DFT results

Task: estimate the WC result for MoHfO₄ in Pc.
Answer: electronic DOS in a window of about ±0.4 eV centered on the Fermi energy 0.390 states/eV per atom

Q: What does PBE give for HfSrSb₂Te₂ in P4mm?
A: The softest optical mode frequency at q = 0 (negative if unstable) is 44.56 cm^-1.

Q: What does HSEsol give for Al₂YLaO₆ in P4/mmm?
A: The computed bandgap energy is 4.52 eV.

Task: estimate the r2SCAN result for In3AlSb2As2 in C2 (-0.8% biaxial strain in the (100) plane).
Answer: strain energy E_s 0.949 meV per atom and half-trace of the in-plane stress tensor (compression negative) -0.630 GPa

Task: estimate the r2SCAN result for HgAg₂O₂ in I4/mmm (on the lattice of K2HgO2) (remark: doubtful).
Answer: electronic DOS in a window of about ±0.2 eV centered on the Fermi energy 0.132 states/eV per atom

Q: What does r2SCAN+rVV10 give for MoWTeSe₃ in P1 (+1% uniaxial strain along [001])?
A: The largest Se–ligand distance in the first coordination shell is 2.548 Å and the average lateral strain is -0.191 %.

Task: estimate the PBE+D3(BJ) result for Mo₄SSe₆Te in Pm (+4.5% uniaxial strain along [010]).
Answer: a 5.629 Å, b lattice parameter 3.437 Å, lattice constant c 12.72 Å, mass per unit volume 6.862 g cm⁻³, mean distance to the closest neighbouring atom 2.504 Å and shortest S–neighbor distance in the first coordination shell 2.388 Å

Task: estimate the r2SCAN result for Cr₃NaK₂F₁₂ in R3̄m.
Answer: net spin moment 0.17 μB per atom

Task: estimate the HSE06@PBE result for zinc-blende AlAs (-3% uniaxial strain along [111]).
Answer: computed bandgap energy 1.88 eV
Experiment gives unstrained AlAs (F-43m) a band gap of 2.16 eV (approximate).

Task: estimate the r2SCAN result for InHg₂AgSe₄ in Cm.
Answer: formation energy per atom -0.38 eV per atom

Q: What does PBE+D3(BJ) give for CuCs₃O in P6₃/mmc (-0.5% uniaxial strain along [1-100])?
A: The volume is 37.1 Å³/atom.

Q: What does PBE give for YNbO4 in Pmc21?
A: The direction-averaged hole mass m_h (harmonic mean) is 2.325 m_0.

Q: What does r2SCAN give for HfSiSe in P4/nmm (on the lattice of HfSiS)?
A: The electronic DOS in a window of about ±0.2 eV centered on the Fermi energy is 0.128 states/eV per atom.

Q: What does r2SCAN give for ordered AlAs₀.₅P₀.₅ in P3m1?
A: The computed smallest direct gap is 2.470 eV.

Q: What does r2SCAN give for PbSnCuBr₆ in P312 (at 8 GPa)?
A: The volume is 25.7 Å³/atom.

Task: estimate the LDA (VWN) result for CsCl-type AgMg.
Answer: electronic DOS in a window of about ±0.2 eV centered on the Fermi energy 0.287 states/eV per atom, average electron speed at the Fermi level 12.64 10⁵ m/s, Drude ħω_p (rms average over x, y and z) 8.417 eV and directionally averaged resistivity–mean free path product 9.284 10⁻¹⁶ Ω m²

Q: What does PBE+U give for MnO in I4̄m2?
A: The maximum site-projected spin moment is 4.423 μ_B.
Experiment gives MnO (Fm-3m) an ordered moment of 4.79 μB (for Mn).

Q: What does HSE06@PBE give for Tl2ZnCl4 in P21 (on the lattice of Tl2ZnBr4)?
A: The computed smallest direct gap is 4.915 eV.

Q: What does PBEsol give for LuCs₃Br₆ in Fm3̄m (at 0.5 GPa)?
A: The electron band mass is 0.37 m_0.

Q: What does PBEsol give for zinc-blende ZnSe in F-43m (-2.4% uniaxial strain along [110])?
A: The direction-averaged hole mass m_h (harmonic mean) is 0.217 m_0, the strain energy E_s is 3.456 meV per atom and the σ (uniaxial, tension positive) is -1.980 GPa.
In the lab, unstrained ZnSe (zincblende, F-43m) shows a hole mass of 0.6 m_e (300 K).

Q: What does PBEsol give for GaInCu₂O₄ in C2/m (at 2.5 GPa)?
A: The electron band mass is 0.47 m_0.

Task: estimate the r2SCAN result for TiSi₂GeO₈ in P1̄ (at 12 GPa).
Answer: largest Si–ligand distance in the first coordination shell 1.808 Å and relative volume change -3.975 %

Task: estimate the LDA result for a two-dimensional structure of ZrSSe.
Answer: computed smallest direct gap 1.042 eV

Q: What does GW (G0W0@PBE) give for ordered Sc₀.₅Ga₀.₅N in P3m1?
A: The computed bandgap energy is 2.73 eV.